Computed values

ZnTe (F-43m) with Cl replacing 1.56% of the Te atoms (2.8×10²⁰ cm⁻³), without spin-orbit coupling, r2SCAN+rVV10 cell size and shape kept as before doping, periodically spaced neutral dopants | DFT (r2SCAN) (remark: the same calculation in HSE06 missed its lab check) | calculated shift in bandgap energy from the undoped to the doped crystal (host-like band edges) -0.180 eV
CdTe (F-43m) with I on 1.56% of the Te sites (2.3×10²⁰ cm⁻³), periodic array of neutral dopants, at the undoped r2SCAN+rVV10 lattice, no spin-orbit coupling | LAK on r2SCAN geometries (remark: the same calculation in HSE06 missed its lab check) | calculated shift in bandgap energy from the undoped to the doped crystal (host-like band edges) -0.008 eV
R3m-structured InGaZnO$_{4}$ with 7.7×10²⁰ Lu atoms per cubic centimeter in place of 6.25% of its In atoms, layered Ga/Zn ordering, periodically repeated neutral impurities, r2SCAN lattice of the pure host crystal, spin-orbit coupling not included | TASK on r2SCAN geometries (remark: the same calculation in HSE06 missed its lab check) | calculated shift in bandgap energy from the undoped to the doped crystal (host-like band edges) 0.069 eV
In$_{2}$O$_{3}$ (Ia-3) doped with boron to 9.5×10²⁰ cm⁻³ (3.12% of the indium sites), neutral dopant in a periodic supercell, site coordinated by 6 O, undoped r2SCAN lattice parameters, site symmetry 1, without SOC | DFT (r2SCAN) (remark: the same calculation in HSE06 missed its lab check; another form is close in energy, and other methods may prefer it; other states lie between the host-like edges) | calculated shift in bandgap energy from the undoped to the doped crystal (host-like band edges) 0.016 eV
Ge-substituted InAlP$_{2}$ (P-4m2, 6.25% of Al atoms replaced, dopant density 6.8×10²⁰ cm⁻³), ordered alloy, neutral dopants in a periodic supercell, undoped r2SCAN lattice parameters, without SOC | DFT (r2SCAN) (remark: not checked against measurements; other states lie between the host-like edges) | calculated shift in bandgap energy from the undoped to the doped crystal (host-like band edges) -0.006 eV
Mg-substituted InAlP$_{2}$ (P-4m2, 3.12% of In atoms replaced, dopant density 3.4×10²⁰ cm⁻³), ordered alloy, neutral dopants in a periodic supercell, undoped r2SCAN lattice parameters, without SOC | DFT (r2SCAN) (remark: the same calculation in HSE06 missed its lab check) | calculated shift in bandgap energy from the undoped to the doped crystal (host-like band edges) 0.002 eV
CdTe (F-43m) with As on 3.12% of the Te sites (4.5×10²⁰ cm⁻³), periodic array of neutral dopants, at the undoped r2SCAN+rVV10 lattice, no spin-orbit coupling | HSE06 on r2SCAN geometries (remark: this method missed its lab check) | calculated shift in bandgap energy from the undoped to the doped crystal (host-like band edges) -0.076 eV
GaP (F-43m) with Ge replacing 3.12% of the P atoms (7.7×10²⁰ cm⁻³), neutral dopants on a regular lattice, r2SCAN cell of the dopant-free crystal, SOC off | HSE06 on r2SCAN geometries (remark: this method missed its lab check) | calculated shift in bandgap energy from the undoped to the doped crystal (host-like band edges) -0.186 eV
AlSb (F-43m) with Be replacing 1.56% of the Al atoms (2.7×10²⁰ cm⁻³), without spin-orbit coupling, r2SCAN+rVV10 cell size and shape kept as before doping, periodically spaced neutral dopants | DFT (r2SCAN) (remark: the same calculation in HSE06 missed its lab check) | calculated shift in bandgap energy from the undoped to the doped crystal (host-like band edges) -0.015 eV
GaAs (F-43m) with a substitutional antimony concentration of 1.4×10²¹ cm⁻³ (6.25% of the arsenic sublattice), neutral dopants on a regular lattice, r2SCAN cell of the dopant-free crystal, SOC off | DFT (r2SCAN) (remark: the same calculation in HSE06 missed its lab check) | calculated shift in bandgap energy from the undoped to the doped crystal (host-like band edges) 0.008 eV
Ta-doped HfS$_{2}$ (P3̅m1), 11.1% Ta_Hf, 1.7×10²¹ cm⁻³, layered bulk, neutral dopants in a periodic supercell, undoped r2SCAN+rVV10 lattice parameters, without SOC | r2SCAN on r2SCAN+rVV10 geometries (remark: the same calculation in HSE06 missed its lab check) | calculated shift in bandgap energy from the undoped to the doped crystal (host-like band edges) -0.190 eV
GaAlAs2 (P-4m2) with Si on 12.5% of the Ga sites (1.4×10²¹ cm⁻³), ordered alloy, periodic array of neutral dopants, at the undoped r2SCAN lattice, no spin-orbit coupling | HSE06 on r2SCAN geometries (remark: this method missed its lab check) | calculated shift in bandgap energy from the undoped to the doped crystal (host-like band edges) -0.124 eV
GaSb (F-43m) with a substitutional cadmium concentration of 1.1×10²¹ cm⁻³ (6.25% of the gallium sublattice), without spin-orbit coupling, r2SCAN+rVV10 cell size and shape kept as before doping, periodically spaced neutral dopants | LAK on r2SCAN geometries (remark: the same calculation in HSE06 missed its lab check) | calculated shift in bandgap energy from the undoped to the doped crystal (host-like band edges) -0.048 eV
BP (F-43m) with a substitutional carbon concentration of 1.3×10²¹ cm⁻³ (3.12% of the boron sublattice), neutral dopants on a regular lattice, r2SCAN cell of the dopant-free crystal, SOC off | TASK on r2SCAN geometries (remark: the same calculation in HSE06 missed its lab check) | calculated shift in bandgap energy from the undoped to the doped crystal (host-like band edges) -0.056 eV
anatase TiO2 (I41/amd) with Cl on 1.56% of the O sites (9.1×10²⁰ cm⁻³), periodic array of neutral dopants, at the undoped r2SCAN lattice, site symmetry m, no spin-orbit coupling | DFT (r2SCAN) (remark: the same calculation in HSE06 missed its lab check; another form is close in energy, and other methods may prefer it) | calculated shift in bandgap energy from the undoped to the doped crystal (host-like band edges) 0.105 eV
GaP (F-43m) with Tl replacing 3.12% of the Ga atoms (7.7×10²⁰ cm⁻³), neutral dopants on a regular lattice, r2SCAN cell of the dopant-free crystal, SOC off | TASK on r2SCAN geometries (remark: the same calculation in HSE06 missed its lab check) | calculated shift in bandgap energy from the undoped to the doped crystal (host-like band edges) -0.062 eV